- low-density amorphous InGaZnO4 (5.24 g/cm³), In atom (neighbours O at 2.08, 2.09, 2.21 and 2.31 Å; H at 1.80 Å; nearest metal Zn at 3.15 Å; 1.8 Å from the defect) at an O vacancy holding one H (charge +1; as H on metal; the missing O was bonded to 2 In and 2 Zn; nearest metals In at 2.2 Å, Zn at 2.3 Å, Zn at 3.2 Å, In at 3.3 Å and Ga at 3.5 Å): r²SCAN (remark: such values missed their lab check, which had only other elements; a learned potential made the glass; includes a lasting rearrangement of the glass) quadrupole coupling constant C_Q of ¹¹⁵In -317 MHz, η_Q 0.40